First-principles data

We ran optB88-vdW//rev-vdW-DF2 on tetragonal WSi2(112) slab with Si termination and a NH2 adsorbate layer (1.24 nm² surface supercell) (remark: not checked against measurements; the surface itself rearranges; may be far too high, as forms that rebuild the surface were set aside) and found that its average formation energy per adsorbate at a coverage of 16.9 nm⁻², relative to gas-phase NH3 and H2 is -0.22 eV.
When substitutional Ti on the Al sublattice at the Σ9 (221)/[1-10] STGB in CsCl-type NiAl (preferred segregation site, areal solute density 1/0.74 nm⁻²) is calculated with r2SCAN, the distance from the Ti solute to the nearest Ni atom is 2.45 angstrom, the distance from the Ti solute to the nearest Al atom is 2.70 angstrom, the Bader partial charge of the Ti impurity atom is 1.36 e and the Voronoi volume VV of solute Ti is 13.3 Å^3.
We ran LAK ΔSCF on r2SCAN geometries on an N atom (bonded to 4 Ta at 2.18 to 2.32 Å and 1 Hf at 2.27 Å; in the electrode's outer plane) in a stack of TaN–monoclinic HfO2–TaN junction with all three layers (001)-oriented (remark: atoms' shifts narrowly missed their lab check; one small model of the interface; the stack has a lower, rebuilt form) and found that its nitrogen 1s photoelectron binding energy Eb below the Fermi level, calibrated to one experimental reference line is 397.32 eV and its N 1s chemical shift from the mean binding energy in the electrode interior is -0.32 eV.
We ran PBEsol on a single Cu adatom on bare WC(0001), ending in W (unreacted with the surface) (remark: the same calculation in r2SCAN+rVV10 missed its lab check) and found that its adatom binding energy Eb, free-atom reference (positive = bound) is 3.75 eV.
When the gas-phase dissociative electron attachment e⁻ + HfH(NMe2)3 → HfH(NMe2)2⁻ + NMe2 is calculated with r2SCAN-D4//ωB97X-D3(BJ) (remark: not checked against measurements), the thermodynamic energy threshold E_thr at 0 K is 4.02 eV.
When loss of one Cl atom from adsorbed SiClI to the surface, forming SiI* and Cl*, on Si-terminated Mo3Si(110) is calculated with rev-vdW-DF2 (remark: not checked against measurements), the ΔE_rxn (species adsorbed separately) is 0.14 eV.
We ran transition-state theory on HSE06-D3(BJ)//r2SCAN+rVV10 on the reaction O-H* + O-Hf(NMe2)3* → (O)2Hf(NMe2)2* + HNMe2 (later ligand exchange; following O-H* + Hf(NMe2)4 → O-Hf(NMe2)3* + HNMe2; the grafted Hf is bonded to two O of the surface) on monoclinic ZrO2(-111) ALD starting surface with 4.5 bridging hydroxyls (OH) per nm² (surface cell area 1.33 nm²) (remark: r2SCAN+rVV10 missed its lab check on barriers; may be largely strain) and found that its log10 k (k in s⁻¹) at 100 °C is -2.8, its log10 k (k in s⁻¹) at 200 °C is 0.6, its log10 k (k in s⁻¹) at 300 °C is 2.7 and its log10 k (k in s⁻¹) at 400 °C is 4.2.
When an O atom (bonded to 3 In and 1 Zn; 2.95 Å from the defect) at an O vacancy (charge 0; the missing O was bonded to 1 In and 3 Zn; nearest metals In at 1.5 Å, Zn at 1.8 Å, Zn at 1.9 Å, Zn at 2.6 Å and Zn at 3.0 Å) in a-InGaZnO (In:Ga:Zn = 5:1:6) is calculated with r2SCAN (remark: not checked against measurements; a learned potential made the glass; with the core hole its sign may differ), the initial-state contribution to the O 1s binding energy shift from the average over O atoms in the defect-free film is 0.03 eV and the O 1s binding energy shift without final-state effects, relative to the same atom in the absence of the defect is 0.01 eV.
When the reaction MoO2Cl2 → MoO2Cl2* (between the inhibitors) at a full inhibitor layer of butanal (bound by butanal → C4H7O* + ½ H2; 5.9 per nm²) on bare Mo(110) surface (cell footprint 1.54 nm², gas pressure set to 10 Pa) is calculated with transition-state theory on rev-vdW-DF2//r2SCAN+rVV10 (remark: not checked against measurements; from a constrained structure, not a true saddle; other bonds change too; the adsorbed precursor is ionized, so this holds only at about one per cell; the top may be a constrained point on the way into the layer; with estimated vibrations), the log₁₀ of the net reaction rate per surface site (s⁻¹) at 250 °C, side reactions ignored is -9.3, the log₁₀ of the net reaction rate per surface site (s⁻¹) at 400 °C, side reactions ignored is -7.5 and the log₁₀ of the net reaction rate per surface site (s⁻¹) at 550 °C, side reactions ignored is -7.8.
When the gas-phase reaction BCl2Br → BClBr + Cl is calculated with a collision-limit estimate on r2SCAN-D4//PBE0-D3(BJ) (remark: not checked against measurements), the upper limit of log10 k∞ (k∞ in s⁻¹) at 200 °C is -35.5, the upper limit of log10 k∞ (k∞ in s⁻¹) at 300 °C is -26.3 and the upper limit of log10 k∞ (k∞ in s⁻¹) at 400 °C is -19.9.
We ran r2SCAN on a Si dangling bond (backed by three Si) near the interface of Si2N2O on Si(001) (1.0 Å into the Si from interface 2, total charge +1, reaction: Si-H + H in a bond of the channel → bare Si + H2) (remark: one path at one site in one model; the H2 is bound to the site; the reactants have a lower arrangement; the same calculation in HSE06 missed its lab check) and found that its ΔEIS relative to a lone neutral dangling bond, H2 gas and a hole at Ev of Si is -0.02 eV.
When the gas-phase ligand exchange TiBr4 + SiH2Cl2 → TiBr3Cl + SiH2BrCl is calculated with ωB97M-V//ωB97X-D3(BJ) (remark: not checked against measurements), the H(products) − H(reactants) at 298 K is 4.6 kJ mol⁻¹, the ΔGr at 1 bar and 100 °C is -3.3 kJ mol⁻¹, the ΔGr at 1 bar and 200 °C is -5.7 kJ mol⁻¹, the ΔGr at 1 bar and 300 °C is -8.2 kJ mol⁻¹ and the ΔGr at 1 bar and 400 °C is -10.6 kJ mol⁻¹.
When cyclic surface species [CH2CHCHCHCHCH] on the Si termination of Mo5Si3(110) is calculated with RPBE//rev-vdW-DF2 (remark: the same calculation in rev-vdW-DF2 missed its lab check), the energy of formation from CH4(g) and H2(g) is 7.50 eV.
When the reaction CH2NC* → CHNC* + H* on Si-terminated IrSi(011) (axes b < a < c) is calculated with harmonic transition-state theory on optB88-vdW//rev-vdW-DF2 (remark: the same calculation in rev-vdW-DF2 missed its lab check on barriers), the log10 of the forward rate coefficient in s⁻¹ at 200 °C is 2.2, the log10 of the forward rate coefficient in s⁻¹ at 300 °C is 4.1, the log10 of the forward rate coefficient in s⁻¹ at 400 °C is 5.4 and the log10 of the reverse reaction rate per site in s⁻¹ at unit coverages and 300 °C is 8.7.
We ran PBE0-D3(BJ)//ωB97X-D3(BJ) on gaseous CF3CF2CHF2 (name: 1,1,1,2,2,3,3-heptafluoropropane) (remark: not checked against measurements; the ion is at best metastable) and found that its adiabatic EA (large bond elongation in the anion) is -0.14 eV and its VDE of the anion (substantial bond elongation) is 3.34 eV.
We ran r2SCAN+rVV10 on an N atom (bonded to 2 C and Al; one of 3 alike) of intact adsorbed Al(NMe2)3 on Ru(0001)-(2×2) with 0.25 ML of O in hcp sites (adsorption density 0.99 nm⁻²) and found that its smallest bond length d(N–C) is 1.40 angstrom, its maximum N–C bond length is 1.45 angstrom, its bond distance R(N–Al) is 1.84 angstrom and its height above the topmost non-hydrogen atom of the adsorbate-free surface is 2.3 angstrom.